First-principles data

| compound | space group | system | theory | remark | calculated widest gap near the Fermi level [eV] | calculated gap between filled and empty levels [eV] | observed |
|---|---|---|---|---|---|---|---|
| BaSrTi2O6 | I4mm | neutral Ti vacancy, 30-atom cell | PBEsol | doubtful: the moment doesn't fit the electron count, so bands are partly filled on this k-mesh | 1.645 | 0.000 | Ba0.5Sr0.5TiO3 (alloy, Pm-3m): optical gap 3.05 eV (film, spin-coated at 5500 rpm on Si, annealed at 850 C, Tauc plot from reflectance) |
| tetragonal SrC2 | I4/mmm | Ba substituting for Sr, 1 in 8 | HSEsol | - | 2.839 | 2.839 | - |
| WMo3SeTe7 | P3m1, no. 156 | neutral Te-site vacancy (site 7 of 7), simulation box of 36 atoms | HSE06@PBE | - | 0.914 | 0.914 | - |
| Li6Hf2O7 | C2/c | - | HSE06 | - | 5.971 | 5.971 | - |